Simulation summary

We ran r2SCAN on tetragonal HfSiSe (hafnium silicon selenide) (space group P4/nmm) (-1% equibiaxial strain in (100)) and found that its total energy per atom referenced to zero strain is 2.638 meV per atom and its mean in-plane stress σ∥ (positive = tensile) is -2.296 GPa.